DFT results

At the r2SCAN level, an O atom (neighbours Ga at 1.85 Å (which has 4 O), In at 2.19 Å (6 O), In at 2.43 Å (5 O), In at 2.50 Å (6 O); 2.85 Å from the defect) at interstitial H (charge -1; as H on metal; nearest metals In at 1.7 Å, In at 3.0 Å, Ga at 3.1 Å, Ga at 3.3 Å and Ga at 3.6 Å) in amorphous mixed oxide of indium, gallium and zinc in the atomic proportions 2:3:1 (remark: such values missed their lab check; a learned potential made the glass; usually not the lowest form at this charge) shows a ¹⁷O NMR quadrupolar coupling parameter C_Q of 3.44 MHz and an electric field gradient asymmetry parameter of 0.68.
According to r²SCAN with semicore states, an O atom (bonded to 3 In at 2.02 to 2.09 Å) in amorphous In-Ga mixed oxide with a molar In-to-Ga ratio of 1:1 (defect-free, quenched sample 6) (remark: such values missed their lab check; a learned potential made the glass) has a ¹⁷O NMR quadrupolar coupling parameter C_Q of 4.46 MHz.
According to r2SCAN, an O atom (bonded to 1 In and 2 Ga; 2.88 Å from the defect) at an O vacancy holding one H (charge +1; as H on metal; the missing O was bonded to 1 Ga and 3 Zn; nearest metals Zn at 1.8 Å, Zn at 2.0 Å, Zn at 2.3 Å, Ga at 2.9 Å and Zn at 3.4 Å) in amorphous mixed oxide of indium, gallium and zinc in the atomic proportions 2:1:3 (remark: such values missed their lab check; a learned potential made the glass) has a ¹⁷O NMR quadrupolar coupling parameter C_Q of 5.52 MHz and an electric field gradient asymmetry parameter of 0.42.
At the LAK on r²SCAN geometries level, an O atom (bonded to 1 In and 2 Ga at 1.84 to 2.07 Å) in amorphous In-Ga oxide (In:Ga = 1:5) (defect-free, quenched sample 7) (remark: such values missed their lab check; a learned potential made the glass) shows a ¹⁷O NMR quadrupolar coupling parameter C_Q of 4.32 MHz.
According to LAK on r²SCAN geometries, an O atom (bonded to 4 Zn at 1.95 to 2.03 Å) (the lower in coupling of 2 such) in amorphous Ga-Zn mixed oxide with a molar Ga-to-Zn ratio of 1:5 (defect-free, quenched sample 7) (remark: such values missed their lab check; a learned potential made the glass) has a ¹⁷O NMR quadrupolar coupling parameter C_Q of -1.56 MHz.
According to LAK on r²SCAN geometries, an O atom (bonded to 3 In and 1 Ga at 2.07 to 2.26 Å) in amorphous In-Ga mixed oxide with a molar In-to-Ga ratio of 2:1 (defect-free, quenched sample 5) (remark: such values missed their lab check; a learned potential made the glass) has a ¹⁷O NMR quadrupolar coupling parameter C_Q of 2.51 MHz.
At the r²SCAN with semicore states level, an O atom (bonded to 3 In at 2.03 to 2.13 Å) in amorphous In-Zn oxide (In:Zn = 2:1) (defect-free, quenched sample 6) (remark: such values missed their lab check; a learned potential made the glass) shows a ¹⁷O NMR quadrupolar coupling parameter C_Q of 4.86 MHz.
At the LAK on r²SCAN geometries level, an O atom (bonded to 1 Ga and 2 Zn; to 1 Ga and 3 Zn without the defect; 2.81 Å from the defect) at an O vacancy (charge 0; the missing O was bonded to 2 Ga and 1 Zn; nearest metals Zn at 1.4 Å, Ga at 1.7 Å, Ga at 3.0 Å, Ga at 3.1 Å and Ga at 3.4 Å) in amorphous Ga-Zn mixed oxide with a molar Ga-to-Zn ratio of 1:1 (remark: such values missed their lab check; a learned potential made the glass) shows a ¹⁷O NMR quadrupolar coupling parameter C_Q of -2.84 MHz.
According to LAK on r²SCAN geometries, an O atom (of a hydroxyl; neighbours Zn at 1.98 Å (which has 4 O), Zn at 2.05 Å (4 O), Zn at 2.08 Å (4 O); H at 0.997 Å; 1.0 Å from the defect) at interstitial H (charge +1; as a hydroxyl; nearest metals Zn at 2.4 Å, Zn at 2.4 Å, Zn at 2.5 Å, Ga at 2.6 Å and Zn at 2.6 Å) in amorphous mixed oxide of indium, gallium and zinc in the atomic proportions 1:3:6 (remark: such values missed their lab check; a learned potential made the glass) has a ¹⁷O NMR quadrupolar coupling parameter C_Q of -4.16 MHz and an electric field gradient asymmetry parameter of 0.39.
At the r2SCAN level, an O atom (bonded to 2 In and 2 Zn; 3.06 Å from the defect) at an O vacancy (charge +2; the missing O was bonded to 4 Zn; nearest metals Zn at 1.9 Å, Zn at 2.1 Å, Zn at 2.4 Å, Zn at 2.9 Å and Zn at 2.9 Å) in amorphous In-Zn mixed oxide with a molar In-to-Zn ratio of 1:3 (remark: such values missed their lab check; a learned potential made the glass) shows a ¹⁷O NMR quadrupolar coupling parameter C_Q of -1.21 MHz and an electric field gradient asymmetry parameter of 0.67.
According to r2SCAN, an O atom (bonded to 1 In, 2 Ga and 1 Zn; 2.91 Å from the defect) at interstitial H (charge +1; as a hydroxyl; nearest metals Ga at 2.3 Å, Ga at 2.4 Å, In at 2.8 Å, Ga at 2.9 Å and In at 3.0 Å) in amorphous mixed oxide of indium, gallium and zinc in the atomic proportions 1:2:1 (remark: such values missed their lab check; a learned potential made the glass; includes a lasting rearrangement of the glass) has a ¹⁷O NMR quadrupolar coupling parameter C_Q of 2.14 MHz and an electric field gradient asymmetry parameter of 0.77.
According to LAK on r²SCAN geometries, an O atom (bonded to 2 Ga and 1 Zn at 1.80 to 1.91 Å) in amorphous Ga-Zn mixed oxide with a molar Ga-to-Zn ratio of 2:1 (defect-free, quenched sample 4) (remark: such values missed their lab check; a learned potential made the glass) has a ¹⁷O NMR quadrupolar coupling parameter C_Q of 4.28 MHz.
At the r2SCAN level, an O atom (of a hydroxyl; neighbours Ga at 1.87 Å (which has 4 O), Ga at 1.96 Å (6 O); H at 0.976 Å; 0.98 Å from the defect) at interstitial H (charge +1; as a hydroxyl; nearest metals Ga at 2.4 Å, Ga at 2.5 Å, In at 3.0 Å, Ga at 3.2 Å and Ga at 3.3 Å) in amorphous In-Ga mixed oxide with a molar In-to-Ga ratio of 1:2 (remark: such values missed their lab check; a learned potential made the glass; includes a lasting rearrangement of the glass) shows a ¹⁷O NMR quadrupolar coupling parameter C_Q of 6.78 MHz and an electric field gradient asymmetry parameter of 0.70.
According to HSE06 on r²SCAN geometries, an O atom (bonded to 3 In; 1.62 Å from the defect) at interstitial H (charge -1; as a hydroxyl; nearest metals Zn at 2.5 Å, In at 2.7 Å, In at 2.9 Å, In at 2.9 Å and In at 3.1 Å) in amorphous In-Zn oxide (In:Zn = 5:1) (remark: such values missed their lab check; a learned potential made the glass; it may ionize in a larger cell; metals trap two of the electrons, and in HSE06 such forms are almost never as stable as charge +1; includes a lasting rearrangement of the glass) has a ¹⁷O NMR quadrupolar coupling parameter C_Q of 2.40 MHz.
According to HSE06 on r²SCAN geometries, an O atom (bonded to 1 In and 4 Zn; 3.49 Å from the defect) at interstitial H (charge -1; as H on metal; nearest metals Zn at 1.6 Å, Zn at 1.7 Å, In at 3.3 Å, Zn at 3.5 Å and In at 3.6 Å) in amorphous In-Zn mixed oxide with a molar In-to-Zn ratio of 1:1 (remark: such values missed their lab check; a learned potential made the glass; usually not the lowest form at this charge) has a ¹⁷O NMR quadrupolar coupling parameter C_Q of -1.51 MHz.
At the LAK on r²SCAN geometries level, an O atom (bonded to 4 Zn; 2.88 Å from the defect) at an O vacancy with one H 3.9 Å away (charge -1; as H on metal; the missing O was bonded to 4 Zn; the metals nearest to the vacant site are Zn at 1.6 Å, Zn at 1.8 Å, Zn at 1.9 Å, Zn at 2.1 Å and Zn at 2.9 Å) in amorphous Ga-Zn oxide (Ga:Zn = 1:2) (remark: such values missed their lab check; a learned potential made the glass; it may ionize in a larger cell; metals trap two of the electrons, and in HSE06 such forms are almost never as stable as charge +1) shows a ¹⁷O NMR quadrupolar coupling parameter C_Q of 2.05 MHz.
According to LAK on r²SCAN geometries, an O atom (bonded to 3 Ga at 1.83 to 2.03 Å) in Ga2O3 (amorphous) (defect-free, quenched sample 5) (remark: such values missed their lab check; a learned potential made the glass) has a ¹⁷O NMR quadrupolar coupling parameter C_Q of 4.50 MHz.
According to r2SCAN, an O atom (bonded to 3 Ga; 3.68 Å from the defect) at an O vacancy (charge +2; the missing O was bonded to 3 Ga; nearest metals Ga at 2.1 Å, Ga at 2.6 Å, Ga at 2.7 Å, Ga at 2.9 Å and Ga at 3.8 Å) in amorphous Ga-Zn mixed oxide with a molar Ga-to-Zn ratio of 5:1 (remark: such values missed their lab check; a learned potential made the glass; includes a lasting rearrangement of the glass) has a ¹⁷O NMR quadrupolar coupling parameter C_Q of 5.78 MHz and an electric field gradient asymmetry parameter of 0.78.
At the r2SCAN level, an O atom (neighbours Zn at 2.09 Å (which has 4 O), In at 2.13 Å (6 O), In at 2.15 Å (5 O), In at 2.23 Å (6 O); 3.03 Å from the defect) at interstitial H (charge -1; as H on metal; nearest metals Zn at 1.7 Å, In at 2.0 Å, Ga at 3.0 Å, In at 3.3 Å and Zn at 3.4 Å) in amorphous mixed oxide of indium, gallium and zinc in the atomic proportions 3:2:1 (remark: such values missed their lab check; a learned potential made the glass; usually not the lowest form at this charge; includes a lasting rearrangement of the glass) shows a ¹⁷O NMR quadrupolar coupling parameter C_Q of 1.59 MHz and an electric field gradient asymmetry parameter of 0.60.
According to LAK on r²SCAN geometries, an O atom (bonded to 1 In and 3 Zn; 3.81 Å from the defect) at an O vacancy (charge +2; the missing O was bonded to 1 In, 1 Ga and 2 Zn; nearest metals Zn at 1.9 Å, Zn at 2.2 Å, Ga at 2.4 Å, In at 2.6 Å and Zn at 3.1 Å) in amorphous mixed oxide of indium, gallium and zinc in the atomic proportions 5:1:6 (remark: such values missed their lab check; a learned potential made the glass) has a ¹⁷O NMR quadrupolar coupling parameter C_Q of 1.54 MHz.
According to LAK on r²SCAN geometries, an O atom (bonded to 2 In and 2 Zn; 3.52 Å from the defect) at an O vacancy (charge +2; the missing O was bonded to 2 In and 2 Zn; nearest metals Zn at 2.1 Å, In at 2.2 Å, In at 2.4 Å, Zn at 3.1 Å and In at 3.8 Å) in amorphous In-Ga-Zn oxide (In:Ga:Zn = 3:1:1) (remark: such values missed their lab check; a learned potential made the glass) has a ¹⁷O NMR quadrupolar coupling parameter C_Q of 3.97 MHz.
At the HSE06 on r²SCAN geometries level, an O atom (bonded to 1 In, 1 Ga and 2 Zn; 2.78 Å from the defect) at interstitial H (charge -1; as H on metal; nearest metals In at 1.8 Å, In at 2.3 Å, Ga at 2.4 Å, Ga at 2.7 Å and Ga at 3.1 Å) in amorphous mixed oxide of indium, gallium and zinc in the atomic proportions 1:3:2 (remark: such values missed their lab check; a learned potential made the glass; usually not the lowest form at this charge; includes a lasting rearrangement of the glass; the sign means little, as η is near 1) shows a ¹⁷O NMR quadrupolar coupling parameter C_Q of 3.66 MHz.
At the HSE06 on r²SCAN geometries level, an O atom (bonded to 3 In and 1 Ga; 3.69 Å from the defect) at interstitial H (charge -1; as H on metal; nearest metals Ga at 1.7 Å, Zn at 2.2 Å, In at 2.2 Å, Zn at 2.8 Å and In at 3.1 Å) in amorphous mixed oxide of indium, gallium and zinc in the atomic proportions 1:1:2 (remark: such values missed their lab check; a learned potential made the glass; usually not the lowest form at this charge) shows a ¹⁷O NMR quadrupolar coupling parameter C_Q of 1.85 MHz.
At the r2SCAN level, an O atom (bonded to 4 In; 3.98 Å from the defect) at an O vacancy with one H 3.6 Å away (charge -1; as H on metal; the missing O was bonded to 3 In and 1 Ga; the metals nearest to the vacant site are Ga at 1.3 Å, In at 1.7 Å, In at 2.6 Å, In at 2.6 Å and In at 3.7 Å) in amorphous In-Ga mixed oxide with a molar In-to-Ga ratio of 3:1 (remark: such values missed their lab check; a learned potential made the glass; metals trap two of the electrons, and in HSE06 such forms are almost never as stable as charge +1) shows a ¹⁷O NMR quadrupolar coupling parameter C_Q of 1.63 MHz and an electric field gradient asymmetry parameter of 0.89.